Calculated properties

Calculations on solid Ru(C5H4F)2 (C5H4F has SMILES Fc1cc[cH-]c1) (molecular crystal, space group P21/c, 4 formula units per primitive cell, hypothetical packing copied from the Fe analogue) with rev-vdW-DF2 yield an average Ru-C bond distance of 2.186 Å, a min. intermol. F-H dist. of 2.54 Å, a min. intermol. C-H dist. of 2.88 Å, a min. intermol. C-C dist. of 3.46 Å and a min. intermol. Ru-C dist. of 4.11 Å.

With rev-vdW-DF2, we obtain for solid Ru(C5H4Br)(C5H5) (C5H4Br has SMILES Brc1ccc[cH-]1) (molecular crystal, space group P21/m, 2 formula units per primitive cell) an average Ru-C bond distance of 2.187 Å, a min. intermol. Br-H dist. of 2.94 Å, a min. intermol. Br-C dist. of 3.51 Å, a min. intermol. C-H dist. of 2.88 Å and a min. intermol. Ru-C dist. of 4.18 Å.

With rev-vdW-DF2, we obtain for solid Ru(C9H12)(C10H8) (C9H12 has SMILES C1=CC2CC=CC(C1)C2, C10H8 has SMILES c1ccc2ccccc2c1) (molecular crystal, space group P-1, 2 formula units per primitive cell) an average Ru-C bond distance of 2.229 Å, a min. intermol. H-H dist. of 2.01 Å, a min. intermol. C-H dist. of 2.62 Å and a min. intermol. C-C dist. of 3.42 Å.